Within PBEsol, Mg<sub>4</sub>NiO<sub>5</sub> in C2/m, #12 is found to have a maximum local spin moment of 1.550 μ_B.
A (0001) slab of V<sub>2</sub>Mo<sub>2</sub>Al<sub>3</sub> in R-3m, #166 (thickness t = 6.1 Å) was studied in SCAN+rVV10 (remark: doubtful: it includes the strain energy of another functional's geometry), where its surface energy equals 2.5 J/m².
Within PBEsol, a (10-11) slab of La<sub>4</sub>ZnAl<sub>2</sub> in R-3m, #166 (thickness t = 8.9 Å) is found to have an electronic DOS in a window of about ±0.2 eV centered on the Fermi energy of 0.923 states/eV per atom.
Within HSE06, the (110) surface of RuRhAl2 in Fm-3m (4.2 Å film) is found to have a calculated energy band gap of 0.0 eV.
AuInTe<sub>2</sub> in I-42m, #121 was studied in PBEsol, where its minimum optical phonon frequency ω<sub>min</sub> at the Γ point (imaginary modes negative) equals 29.56 cm-1.
Neutral La on the In site (La<sub>In</sub>) (12-fold site) in LaCoIn<sub>5</sub> in P4/mmm, #123 (simulation box of 28 atoms) was studied in r2SCAN, where its electronic DOS in a window of about ±0.4 eV centered on the Fermi energy equals 0.555 states/eV per atom.
A (11-20) slab of RbGaPH in P3m1, #156 (thickness t = 7.9 Å) was studied in PBEsol, where its electron affinity χ equals 2.1 eV.
A neutral Ti vacancy defect (Vac<sub>Ti</sub>) (site 1 of 2) in Ti<sub>3</sub>FePd<sub>12</sub> in P-6m2, #187 (48-atom supercell, referenced to the pure elements) was studied in PET-OMat-S (machine-learned potential), where its formation enthalpy equals 3.3 eV.